Computed values

formula & space group & system & functional & remark & result \\
\hline
Si$_2$C & I4$_1$/amd & - & non-SCC DFTB (tight binding) & - & mean atomic volume 15.8 Å3/atom \\
HfCuZn intermetallic & P$\bar{6}$m2 & neutral Zn-on-Cu antisite, 36-atom cell & HSE06 & - & density of states within about 0.4 eV of the Fermi energy 0.596 states/eV per atom \\
Zr$_3$PtCu$_2$Al$_3$ intermetallic & P31m & neutral vacant Zr site, 27-atom cell & r2SCAN+SOC & - & density of states within about 0.4 eV of the Fermi energy 0.589 states/eV per atom \\
CaY$_2$Cu intermetallic & P4/mmm & Zn-on-Cu substitution, 1 in 8 & HSE06 & - & substitution energy E$_{sub}$ -0.26 eV \\
indium gallium antimonide In$_4$Ga$_3$Sb$_7$ & Imm2 & neutral vacant Ga site (site 2 of 3), 28-atom cell & HSE06 & - & computed energy gap between occupied and unoccupied states 0.000 eV \\
Ru$_3$Zr$_3$Ge$_2$Si & P$\bar{6}$2m & - & r2SCAN+SOC & - & density of states within about 0.4 eV of the Fermi energy 0.445 states/eV per atom \\
Cu$_6$GaSn intermetallic & P$\bar{6}$m2 & - & LDA & - & density of states within about 0.4 eV of the Fermi energy 0.290 states/eV per atom \\
Ga$_2$In$_4$P$_5$As & Pm & neutral vacant Ga site (next to 4 P), 24-atom cell & PBEsol+D3(BJ) & doubtful: the moment doesn't fit the electron count, so bands are partly filled on this k-mesh & total spin moment m$_s$ of the cell 1.17 μ_B; max. atomic spin moment m$_s$ 0.177 μ_B \\
lanthanum aluminum silicide La$_2$AlSi & Amm2 & (010) surface plane, 11.2 Å film & r2SCAN+SOC & - & surface energy 1.17 J m⁻² \\
awaruite (FeNi$_3$) & - & Au-on-Fe substitution, 1 in 8 & PBEsol+SOC & - & density of states within about 0.4 eV of the Fermi energy 0.903 states/eV per atom; total spin moment m$_s$ of the cell 34.23 μ_B; max. atomic spin moment m$_s$ 2.886 μ_B; maximum absolute site-resolved orbital moment m$_{orb}$ 0.056 μ_B \\
Pt2Zn4AlSi & - & (11-20) film, about 10 Å thick (on the ordered crystal's own axes), with Ni for the outermost Pt & HSE06 & - & density of states within about 0.2 eV of the Fermi energy 0.225 states/eV per atom \\
MgGa2Te4 & I-42m & (101) surface, 21.4 Å film & r2SCAN+rVV10 & - & EA 4.42 eV \\
Sn$_5$Ge$_5$Si$_6$ & P1 & In-on-Sn substitution (site 1 of 5), 1 in 10 & r2SCAN & - & cell parameter a 4.076 angstrom; b lattice parameter 7.235 angstrom; unit cell dimension c 14.23 angstrom; average nearest-neighbor distance at the 4-coordinate dopant site 2.596 angstrom; per-atom volume change ΔV/V$_0$ -0.394 % \\
MnAu$_2$Al intermetallic & P6$_3$/mmc & neutral vacant Au site, 32-atom cell, from the pure elements & HSE06 & doubtful: it includes the strain energy of another functional's geometry & E$_{form}$ 1.60 eV \\
tin titanium oxide Sn$_2$TiO$_4$ & P4$_2$/mbc & Cu-on-Sn substitution, 1 in 8 & BEEF-vdW & doubtful & total spin moment m$_s$ of the cell 0.491 μ_B; max. atomic spin moment m$_s$ 0.304 μ_B \\
lutetium gold antimonide Lu$_3$Au$_3$Sb$_4$ & I$\bar{4}$3d & P-on-Sb substitution, 1 in 16 & PBEsol & - & computed width of the largest electronic gap close to E$_F$ 0.600 eV; computed energy gap between occupied and unoccupied states 0.600 eV \\